DFT results

DFT (PBEsol) run on trigonal Al3In3N5P in P3m1, +0.75% biaxial strain parallel to (0001) finished: energy relative to the unstrained structure = 1.179 meV per atom, average in-plane stress (σ_xx + σ_yy)/2 (tensile > 0) = 1.860 GPa
DFT (PBEsol) run on KScAg4O4 in I-4m2 finished: E_f = -0.9 eV per atom